HSE06@PBE gives orthorhombic Ga2AlSbAs2 (No. 44) a calculated direct gap Eg,dir of 1.117 eV.